PET-OMat-S (machine-learned potential) run on Ce3Cl3O6Ta in No. 176, +2.4% equibiaxial strain in (0001) finished: energy relative to the unstrained cell = 7.050 meV/atom, mean in-plane stress, positive in tension = 2.426 GPa
CHGNet 0.3.0 (machine-learned potential) run on AsBi2Sb3Se4Te5, free-standing 2D crystal, uniaxial Δa/a0 = +1.2%, with a the shortest lattice vector finished: energy relative to the unstrained cell = -0.641 meV/atom, uniaxial stress, positive in tension = 0.032 N/m